Computed values

K2NiF4-type Ca2SiO4 (I4/mmm), (001) surface, 5.8 Å film by HISS → ionization energy 5.41 eV
monoclinic SnBiSe3(010) slab (P21/m, monoclinic), 8.1-Å-thick slab by DFT-r2SCAN → ionization energy 5.17 eV